Computed values

We ran HSE06 at r²SCAN's lattice on the (Mg_{Si} + Ti_{Si}) complex in 4H-carborundum (4H polytype, -1 charge state, C1 symmetry) and found that its average Mg–C bond length over 4 bonds to the defect Mg is 2.096 Å.